DFT results

Compound, Space group, Case, Functional, Remark, Result
Zr3Ti3Sn2P, "P-62m, hexagonal", -, PET-OMat-S (machine-learned potential), -, K_0 118 GPa
Ti5Ge, "Cmmm, orthorhombic", -, TPSS, -, mean density of states in a window of roughly ±0.2 eV centred on E_F 1.109 states/eV per atom
Sc3HfZr2Ni6, C2/m, +1% biaxial strain in the (001) plane, r²SCAN, -, atomic volume 16 Å³/atom
SnGeSe4, C2/m, -, mBJ, doubtful, electron band mass 0.41 m_e
BaCdSn, "P63/mmc, hexagonal", -, WC, -, atomic volume 32 Å³/atom
YSeF, P63mc, -, GGA-PBEsol, -, lowest optical phonon frequency at Γ (imaginary shown as negative) 44.02 cm-1; mean electronic dielectric constant ε_∞ 5.273; isotropically averaged refractive index n(λ → ∞) 2.296; optical birefringence (extraordinary minus ordinary) 0.078
NbCrCo, "Imma, orthorhombic", -, PET-OMat-S (machine-learned potential), -, lowest optical phonon frequency at Γ (imaginary shown as negative) 116.4 cm-1
Rb4CdP2, "R-3m, rhombohedral", -, r²SCAN, -, length of lattice vector a 5.957 Å; lattice constant c 27.75 Å; crystal density 3.015 g/cm3; avg. NN distance r_NN 3.005 Å
stannite CCdTS, "I-42m, tetragonal", -, r²SCAN, -, Voigt–Reuss–Hill shear modulus 25.48 GPa; Hill Young's modulus E_H 68.40 GPa; single-crystal elastic constant C11 93.29 GPa; single-crystal elastic constant C12 64.41 GPa; single-crystal elastic constant C13 61.12 GPa
Ag2Ga2S3Te, C2, -0.75% biaxial strain in the (010) plane, AM05, -, energy difference ΔE with respect to the unstrained lattice 0.612 meV/atom; mean biaxial stress (tension positive) -0.515 GPa
YPd2Al, "P63/mmc, hexagonal", at 3 GPa, r²SCAN, -, volumetric strain -2.498 %
CsBe4P3, P4/mmm, +2% uniaxial strain along [100], LAK, -, atomic volume 18 Å³/atom
AlNb2B6, "P6/mmm, hexagonal", -, LDA, -, mean density of states in a window of roughly ±0.2 eV centred on E_F 0.235 states/eV per atom
Cu2ZrS3, C2/m, -, GGA-PBEsol, -, ΔH_f -0.9 eV atom⁻¹
Cs2CdZnF6, "Fm-3m, cubic", -, CAM-B3LYP, -, computed E_g 8.9 eV
AsTe2, "P-3m1, trigonal", -, r²SCAN, -, atomic volume 28 Å³/atom